{"formula": "clean Mo(110)", "case": "Si atom (in C3H7Si; bonded to C, and to 4 Mo of the surface) of reacted Si(nPr)Cl3 (split into C3H7Si (on Mo) and 3 × Cl (on Mo)), adsorbate coverage of 0.89 per nm²", "xc": "r²SCAN ΔSCF on r²SCAN+rVV10 geometries", "remark": "its lab check passed, but had no case like this; other products may be lower", "binding energy of the Si 2p3/2 photoemission line (zero at the Fermi level, calibrated using one measured line) [eV]": 98.52}
{"formula": "amorphous 5:1:3 indium-gallium-zinc oxide", "case": "O atom (bonded to 1 Ga and 3 Zn at 1.88 to 2.04 Å), pristine structure from quench run 2", "xc": "r²SCAN", "remark": "such values missed their lab check; a learned potential made the glass", "C_Q(¹⁷O) [MHz]": -1.59, "η (EFG)": 0.69}
{"formula": "low quartz (silicon(IV) oxide)", "case": "C_O, net magnetization 2 μB (q = 0), 1 μB (q = -1)", "xc": "HSE06", "remark": "such energies were too low in their lab check", "vertical PL energy, conduction band electron captured by the defect at q = 0 [eV]": 1.40, "vertical optical transition energy for electron ionization at q = -1 [eV]": 4.04, "photon energy of vertical emission on hole capture at charge -1, if radiative [eV]": 3.78, "E_opt (vertical), hole photoionization to the valence band from charge 0 [eV]": 6.42}
{"formula": "β-phase Ga2O3 (C2/m) doped on Ga sites to W/(W + Ga) = 1.67 at.% (6.3×10²⁰ W atoms/cm³)", "case": "dopants: neutral and periodic, site neighbors: 6 O, lattice: undoped r2SCAN, site symmetry: m, SOC: off", "xc": "LAK on r²SCAN geometries", "remark": "not checked against measurements; dopant states pin the Fermi level, so the carrier count is an estimate", "host-core-aligned shift of the valence band maximum (VBM) with doping [eV]": -0.016, "band-unfolding weight of the VBM state [%]": 99, "percentage contribution of tungsten to the valence band maximum (VBM) [%]": 0.0, "minority-spin VBM minus majority-spin VBM [eV]": 0.008, "CBM shift upon doping, with host-core alignment [eV]": 0.045, "CBM spectral weight [%]": 88}